DFT results

Cs₂ThCl₄F₂(100) surface (No. 12) by r2SCAN+rVV10 -> surface energy γ 0.21 J/m2
Hf₄ZnC₃Bi (No. 11) by r²SCAN -> net spin moment 0.00 μB per atom
Hf₄PtC₃ (No. 194) by r²SCAN -> formation energy -1.05 eV/atom
alpha-ferric oxide (No. 167) by r2SCAN+U -> site magnetic moment (max.) 3.89 μB, saturation magnetisation μ_0M_s 0.00 T, ferromagnetic stabilization energy relative to the lowest competing magnetic order -254 meV per magnetic atom [experiment: ordered moment = 5 μB (α, corundum, for Fe), saturation magnetisation = 0.00327 T (hematite (α), 297 K, weak moment from spin canting)]
CsPaO3 (Pm-3m) by r²SCAN -> volume per atom 17.4 Å³ per atom
ScReC2 (R3m), (01-12) surface by r²SCAN -> surface energy γ 2.76 J/m2
Cr2ZrO8 (Pmn21) by r²SCAN -> formation energy -2.27 eV/atom
AgZn₂AlSe₃S (No. 8) by HSE -> computed minimum direct band gap 2.46 eV
InAsS4 (I-4) by r2SCAN+rVV10 -> volume per atom 25.3 Å³ per atom
LuY₉Co₈Al₆ (No. 6) by r²SCAN -> modulus of rigidity 36 GPa, E-modulus 93 GPa
NaLuTe2 (R-3m) by r2SCAN+rVV10 -> net spin moment 0.00 μB per atom
Be₂GeSiN₄ (No. 82), neutral point defect V_Be by r2SCAN with the RPA's correction -> V_Be formation energy (RPA-corrected) 7.77 eV
Cd3I5 (C2/m) by r2SCAN+rVV10 -> ρ_calc 5.40 g/cm³, formation energy with respect to competing phases 27 meV per atom, atomisation energy per atom 2.05 eV/atom
ZnAl₂GeN₄ (No. 31) by r²SCAN -> formation energy -0.98 eV/atom
Ge5O(AsO4)6 (R-3) by r²SCAN -> volume per atom 14.1 Å³ per atom
aluminum arsenide (No. 61) by r²SCAN -> formation energy -0.58 eV/atom [experiment: AlAs (F-43m): formation enthalpy = -116.3 kJ/mol (298.15 K)]
Hf₂TiSnO₈ (No. 3) by r2SCAN+rVV10, averaged at 300 K -> ⟨mh*⟩ 3.83 m₀
Li2Sr3Al2ON4 (P21/c), (32-1) surface by r²SCAN -> surface energy γ 0.80 J/m2
CsLa₁₂Zn₆Ge₅AsO₁₃ (No. 6) by r²SCAN -> bulk modulus B 82 GPa
Sc17GaTe9S18 (Imm2) by HSEsol -> computed band gap with SOC 1.13 eV, ρ_calc 3.89 g/cm³, formation energy with respect to competing phases 65 meV per atom
low-temperature monoclinic barium bismuthate (No. 14) by r2SCAN+U -> ρ_calc 7.90 g/cm³, formation energy with respect to competing phases -21 meV per atom [experiment: BaBiO3 (orthorhombic): density = 7.88 g/cm³]
Ni3CuC (Pm-3m) by r²SCAN -> net spin moment 0.18 μB per atom
Cs₈Pb₇HgBr₂₄(010) surface (No. 2) by r2SCAN+rVV10 -> surface energy γ 0.22 J/m2
La₄CuSb₄ (No. 121) by r²SCAN -> formation energy -1.32 eV/atom